Calculated properties

## triclinic RuC4O4F6 [P-1, #2]
r²SCAN+rVV10 and HSE06 results
high-frequency dielectric constant ε_∞: 2.39
ε_0 − ε_∞: 0.56
refraction index: 1.54
optical birefringence: 0.110
reflectance R (hν < E_g): 0.046
electronic polarisability: 13.8 Å³ per formula unit

## ZnPdF6 [R-3]
HSE06 hybrid DFT results
high-frequency dielectric constant ε_∞: 3.05
refraction index: 1.75
optical birefringence: 0.041
reflectance R (hν < E_g): 0.074
electronic polarisability: 9.38 Å³ per formula unit